At the r2SCAN level, Mg2ScCu3 (P4/mmm) (on the lattice of Mg2ScPd3) shows a lowest optical-branch frequency at the BZ center (negative for an imaginary mode) of 86.88 cm^-1.
According to HSE06, TiAgSn (F-43m) (remark: not the ground state) has a lowest optical-branch frequency at the BZ center (negative for an imaginary mode) of 173.3 cm^-1.
According to PBEsol, Rb2SiCl6 (Fm-3m) has a lowest optical-branch frequency at the BZ center (negative for an imaginary mode) of 52.58 cm^-1, a relative permittivity ε_r (electronic contribution, averaged over directions) of 2.872, an orientationally averaged refractive index in the long-wavelength limit of 1.695 and a birefringence Δn (n_e − n_o) of 0.000.
According to r2SCAN, Mn3ZnC (Pm-3m) (-1.2% biaxial strain in the (110) plane) has a lowest optical-branch frequency at the BZ center (negative for an imaginary mode) of 153.3 cm^-1.
According to r2SCAN+D3(BJ), tetradymite-type Sb2SeTe2 (+2.25% shear deformation between [1-100] and [0001]) has a lowest optical-branch frequency at the BZ center (negative for an imaginary mode) of 43.60 cm^-1.
According to vdW-DF2, Ba2MgSbO6 (Fm-3m) has a lowest optical-branch frequency at the BZ center (negative for an imaginary mode) of 116.1 cm^-1.
According to PET-OMAD-S (machine-learned potential), Sr3As2 (strontium arsenide) (P-3m1) has a lowest optical-branch frequency at the BZ center (negative for an imaginary mode) of 88.41 cm^-1.
At the r2SCAN level, wurtzite BeS (P63mc) (+1.5% biaxial strain in the (11-20) plane, other dimensions held) shows a lowest optical-branch frequency at the BZ center (negative for an imaginary mode) of 166.3 cm^-1.